| Compound | System | Method | Remark | ΔG° at 25 °C [kJ/mol] |
|---|---|---|---|---|
| the aqueous conversion of [Ta(C2O4)3(H2O)2]⁻ (dodecahedral, singlet, ligand bound by 6 carboxyl O) to [Ta(C2HO4)(C2O4)2(OH)]⁻ (pentagonal bipyramidal, singlet, ligand bound by 6 carboxyl O, protonated at carboxyl O) | balanced by liquid water; ligand, in any protonation state: oxalate | LC-ωPBE-D3(BJ)/SMD//B3LYP-D4 with no outer waters | not checked against measurements | -12.0 |
| aqueous conversion of [Co(C2H5O7P2)(H2O)3] (octahedral, quintet, ligand bound by 1 alcohol O and 2 phosphoryl O, protonated at phosphoryl O ×2) to [Co(C2H5O7P2)(H2O)3] (octahedral, singlet, ligand bound by 1 alcohol O and 2 phosphoryl O, protonated at phosphoryl O ×2) | ligand, in any protonation state: 1-hydroxyethane-1,1-diphosphonate | LC-ωPBE-D3(BJ)/SMD//B3LYP-D4 with no outer waters | not checked against measurements; a ligand is largely a radical, so the oxidation state is only formal | 4.1 |
| aqueous conversion of [TeF2(OH)3]⁻ (distorted square pyramidal, singlet) to [TeOF2(OH)]⁻ (seesaw, singlet) | H₂O(l) used to balance the equation | r²SCAN-D4/SMD//B3LYP-D4 with no outer waters | not checked against measurements | -16.4 |
| aqueous conversion of [Sn(NH3)(H2O)4]²⁺ (roughly square pyramidal, singlet) to [Sn(NH3)(H2O)5]²⁺ (pentagonal pyramidal, singlet) | H₂O(l) used to balance the equation | r²SCAN-D4/SMD//B3LYP-D4 with no outer waters | not checked against measurements | 2.6 |
| aqueous conversion of [CeF3(OH)(H2O)2]⁻ (roughly octahedral, doublet) to [CeF3(OH)]⁻ (tetrahedral, doublet) | H₂O(l) used to balance the equation | r²SCAN-D4/SMD//B3LYP-D4 with no outer waters | not checked against measurements; Ce's f orbital was held fixed, which can move it by several kJ/mol | -0.4 |
| aqueous conversion of [Sc(C6H6O7)(H2O)4]⁺ (distorted pentagonal bipyramidal, singlet, ligand bound by 1 alcohol OH and 2 carboxyl O, protonated at carboxyl O and coordinated alcohol O) to [Sc(C6H6O7)(H2O)5]⁺ (capped trigonal prismatic, singlet, ligand bound by 2 carboxyl O, protonated at alcohol O and carboxyl O) | balanced by liquid water; ligand, in any protonation state: citrate | LC-ωPBE-D3(BJ)/SMD//B3LYP-D4 with no outer waters | not checked against measurements | 31.3 |
| aqueous conversion of [Zn(C4H13N3)(H2O)3]²⁺ (octahedral, singlet, ligand bound by 3 amine N) to [Zn(C4H13N3)(H2O)2]²⁺ (trigonal bipyramidal, singlet, ligand bound by 3 amine N) | balanced by liquid water; ligand, in any protonation state: diethylenetriamine | ωB97M-V/SMD//B3LYP-D4 with 12 explicit outer waters and a learned potential's vibrations | not checked against measurements; unsure by about 10 kJ/mol | 4.0 |
| aqueous conversion of [Bi(C6H5O2)(H2O)6]²⁺ (distorted pentagonal bipyramidal, singlet, ligand bound by 1 phenolic O, protonated at phenolic O) to [Bi(C6H5O2)(H2O)4]²⁺ (pentagonal pyramidal, singlet, ligand bound by 1 phenolic O and 1 phenolic OH, protonated at coordinated phenolic O) | balanced by liquid water; ligand, in any protonation state: catecholate | LC-ωPBE-D3(BJ)/SMD//B3LYP-D4 with no outer waters | not checked against measurements | -20.1 |
| aqueous conversion of [WO2(C3H4O3)(OH)(H2O)]⁻ (distorted octahedral, singlet, ligand bound by 1 alcohol O and 1 carboxyl O) to [WO2(C3H4O3)(OH)]⁻ (trigonal bipyramidal, singlet, ligand bound by 1 alcohol O and 1 carboxyl O) | balanced by liquid water; ligand, in any protonation state: L-lactate | LC-ωPBE-D3(BJ)/SMD//B3LYP-D4 with no outer waters | not checked against measurements | -0.9 |
| the aqueous conversion of [WO(H3SiO4)(OH)2(H2O)2] (distorted octahedral, doublet, ligand bound by 1 O, protonated at O ×3) to [WO(H3SiO4)(OH)2(H2O)] (trigonal bipyramidal, doublet, ligand bound by 1 O, protonated at O ×3) | balanced by liquid water; ligand, in any protonation state: silicate | LC-ωPBE-D3(BJ)/SMD//B3LYP-D4 with no outer waters | not checked against measurements | -10.4 |
| aqueous conversion of [Pt(SO4)2(H2O)2]²⁻ (square planar, singlet, ligand bound by 2 sulfuryl O) to [Pt(SO4)2(H2O)]²⁻ (square planar, singlet, ligand bound by 3 sulfuryl O) | balanced by liquid water; ligand, in any protonation state: sulfate | PBE0-D3(BJ)/SMD//B3LYP-D4 with no outer waters | not checked against measurements | 7.0 |
| aqueous conversion of [Ge(H3SiO4)2(OH)4]²⁻ (octahedral, singlet, ligand bound by 2 O, protonated at O ×6) to [Ge(H2SiO4)(H3SiO4)(OH)3]²⁻ (trigonal bipyramidal, singlet, ligand bound by 2 O, protonated at O ×5) | balanced by liquid water; ligand, in any protonation state: silicate | ωB97M-V/SMD//B3LYP-D4 with 12 explicit outer waters and a learned potential's vibrations | not checked against measurements; unsure by about 10 kJ/mol | 18.0 |